Computed values

According to PBEsol, hexagonal CdTe (-0.5% biaxial strain in the (0001) plane) has an out-of-plane strain ε_⊥ for the (0001) orientation of 0.400 %.
At the PBEsol level, Ag3As (P63cm) (+4.5% biaxial strain in the (0001) plane) shows an out-of-plane strain ε_⊥ for the (0001) orientation of -3.959 %.
At the PBE level, Al2CS (#160) (-3.6% biaxial strain in the (0001) plane) shows an out-of-plane strain ε_⊥ for the (0001) orientation of 1.487 %.
At the PBE+D3(BJ) level, Sb2S3 (R-3m) (+1.2% biaxial strain in the (0001) plane) shows an out-of-plane strain ε_⊥ for the (0001) orientation of -1.232 %.